Calculated properties

Si-terminated PtSi(011) with subsurface interstitial C, axes b < a < c, 1.3 C atoms/nm², most stable site up to 2.37 Å deep by rev-vdW-DF2 (remark: a host atom moved far off its site) → lowest of the three C normal-mode frequencies in a rigid host 473 cm⁻¹, middle of three vibrational eigenfrequencies with only the C atom free to move 633 cm⁻¹, ν_max(C) (highest of 3 modes, fixed host) 746 cm⁻¹
polar orthorhombic (Pca21) Hf0.5Zr0.5O2 with Sr on 3.12% of the cation sites and compensating vacancies on 1.56% of the O sites, (001) film at +2% biaxial strain, one quasi-random Zr16Hf15SrO63 cell, single domain, axis 1 the long one and 3 along the polarization as counted from fluorite by r²SCAN+rVV10 (remark: not checked against measurements) → d33,eff of a clamped film along the film normal -6.19 pm/V
4H-SiC (P63mc), Cr_{Si}, on the quasi-cubic site of Si, net spin 3 μB at charge -1 and 4 μB at charge -2 by DD-r²SCAN + one-dimensional multiphonon theory with HSE06 coupling (remark: such values missed their lab check badly, and real capture can be far faster) → electron capture cross section by direct multiphonon emission at room temperature for the defect in charge state -1 2.5e-17 cm²
aqueous cleavage of the B-O bond of B(OH)2-OPO(OH)2 (a cluster model of borophosphosilicate glass) by HF with H3O⁺, 3 further explicit waters, etchant at 1 mol/L, its parts already together, associative path by ωB97M-V/C-PCM//B3LYP-D4 (remark: this method missed its lab check) → relative Gibbs energy of the pre-reactive complex (25 °C, separated reactants as zero) 2.3 kJ/mol, first transition-state free energy referenced to the reactants at infinite separation (boron–fluorine bond formation, 25 °C) 42.7 kJ/mol, G(adduct intermediate) − G(separated reactants) at 25 °C 1.2 kJ/mol, free energy of the second transition state (B–O bond breaking) relative to the isolated reactants at 25 °C 7.9 kJ/mol, free energy of the product complex with respect to the isolated reactants at 25 °C -13.4 kJ/mol
tungsten silicide (WSi2) (I4/mmm) by r²SCAN + defect scattering theory (remark: not checked against measurements; this defect holds the excess only below a site fraction of about 2e-04 at 400 °C; only the initial slope, as a whole at.% may add far less; may not be converged with the cell's size) → ρ0 per at.% excess W (dilute limit, Si vacancies) 414 μΩ·cm
clean amorphous InGaZnO4, I atom (bonded to Si, and to Ga of the surface) of intact adsorbed SiH2I2, coverage 0.86 per nm² by r²SCAN ΔSCF on r²SCAN+rVV10 geometries (remark: not checked against measurements; one small patch, and a learned potential made the glass; at best metastable, as a reacted form is lower) → I 3d5/2 binding energy minus that of I bonded to Si in gaseous SiH2I2 -1.12 eV, I 3d5/2 initial-state shift vs. Si-bound I in SiH2I2(g) 0.42 eV, final-state component ΔE_final of the I 3d5/2 shift from I bonded to Si in SiH2I2 gas -1.54 eV
gas-phase ion-pair formation e⁻ + Cu(OH)(Me-amd) → Cu(OH)⁻ + Me-amd⁺ (rearranged) + e⁻, Me-amd: N,N'-dimethylacetamidinato by B2GP-PLYP-D3(BJ)//ωB97X-D3(BJ) (remark: not checked against measurements) → reaction threshold energy from thermochemistry at 0 K 9.38 eV
TiAl (P4/mmm), P migration by the interstitial mechanism by PBEsol on rescaled r²SCAN geometries (remark: not checked against measurements; run without spin, though r2SCAN would give the crystal moments) → classical energy barrier to three-dimensional migration (no ZPE) 1.69 eV, migration energy Em for three-dimensional diffusion including r2SCAN ZPE 1.65 eV